DFT results

Q: What does r²SCAN give for Ir4ZrLa2Ge3 (P-4m2, #115)?
A: The heat of formation is -0.92 eV per atom.

Task: estimate the r²SCAN result for In(SH)S (Pmn21).
Answer: heat of formation -0.53 eV per atom

Task: estimate the r2SCAN+U result for CoFe3(PO4)4 (Pm).
Answer: heat of formation -2.12 eV per atom

Q: What does r2SCAN+rVV10 give for C16H13BrO4 (P-1, #2)?
A: The heat of formation is -0.21 eV per atom.

Q: What does r2SCAN+U give for V2NbBaO8 (P-3m1, #164)?
A: The heat of formation is -2.79 eV per atom.

Q: What does r2SCAN+rVV10 give for ScCe2Rb3Te6 (C2/m, #12)?
A: The heat of formation is -1.59 eV per atom.

Q: What does r²SCAN give for Ga4Ag2Y3 (C2/m, #12)?
A: The heat of formation is -0.62 eV per atom.

Q: What does r²SCAN give for SnIr2SrSb (P4/nmm, #129)?
A: The heat of formation is -0.57 eV per atom.

Task: estimate the r2SCAN+rVV10 result for Tm2Tl3SbS6 (C2/m, #12).
Answer: heat of formation -1.29 eV per atom

Task: estimate the r2SCAN+rVV10 result for NaCaNpBr6 (P-31c).
Answer: heat of formation -1.99 eV per atom

Task: estimate the r2SCAN+rVV10 result for SnSiS3 (P21/c, #14).
Answer: heat of formation -0.67 eV per atom

Task: estimate the r²SCAN result for Pd2VO6 (P42/mnm).
Answer: heat of formation -1.21 eV per atom